First-principles data

Within RPBE, a sheet of VSnSe3S (in-plane strain: -1.6%, biaxial) is found to have a magnetic moment per atom of 0.2 μB per atom.
Within optB88-vdW, barium manganese arsenide (space group I4/mmm) (pressurized to 20 GPa) is found to have a magnetic moment per atom of 0.6 μB per atom.
Within vdW-DF-C09, FeCoF4 (space group Cmmm) (-1.6% uniaxial strain along [010]) is found to have a magnetic moment per atom of 0.2 μB per atom.
Within r²SCAN, CoNiSi (space group F-43m) (constrained to the PtNiSi lattice) is found to have a magnetic moment per atom of 0.7 μB per atom.